With r²SCAN, we obtain for orthorhombic LiPbO(OH) (Pmn2_1) an atomic volume of 12.3 Å3/atom.